{"formula": "amorphous InGaZnO4 (a-InGaZnO4)", "case": "Zn atom (bonded to 4 O; 3.34 Å from the defect) at an O vacancy holding one H (charge +1; as H on metal; the missing O was bonded to 2 In, 1 Ga and 1 Zn; nearest metals Ga at 2.0 Å, In at 2.3 Å, Zn at 2.3 Å, In at 2.4 Å and Zn at 3.3 Å)", "xc": "HSE06 on r2SCAN geometries", "remark": "such values missed their lab check; a learned potential made the glass", "quadrupole coupling C_Q of ⁶⁷Zn [MHz]": -24.6}